Rh$_4$Y$_2$Ge$_3$ [Cmce, no. 64]; r²SCAN; mean Bader basin volume (Y) 14.5 Å³; mean Bader basin volume (Rh) 19.2 Å³; mean Bader basin volume (Ge) 15.5 Å³